compound & system & theory & remark & result \\
\hline
freestanding (111)-oriented film of cubic ZrO₂ (P-43m, 2 cation layers thick) & bare & one-shot HSE06 on r2SCAN+rVV10 orbitals and geometries & not checked against measurements; the film left that phase as it relaxed, and what it became depends on the search; the k-mesh can miss a band edge & ionisation potential averaged over the two faces 7.89 eV; average electron affinity (EA) of the top and bottom surfaces 2.29 eV; computed band gap (counting any surface states) 5.60 eV \\
m-HfO₂ (-111) slab in vacuum (P21/c, 2 cation layers) & in-plane lattice relaxed, with areas as cut, bare & r2SCAN+rVV10 & not checked against measurements; the k-mesh can miss a band edge & ionisation potential averaged over the two faces 7.22 eV; average electron affinity (EA) of the top and bottom surfaces 2.40 eV; computed band gap (counting any surface states) 4.82 eV \\
a free-standing (111) film of 8 cation layers cut from monoclinic (P21/c) Hf0.5Zr0.5O2 & Hf and Zr in alternate planes, with 4 H2O taken up on each face per 49 Å² cell & r2SCAN+rVV10 & the same calculation in HSE06 missed its lab check; sensitive to the arrangement of H; the k-mesh can miss a band edge & IP (bulk VBM, higher-vacuum-level side) 6.44 eV; E_vac − E_VBM(bulk) on the side with the lower vacuum level 6.30 eV \\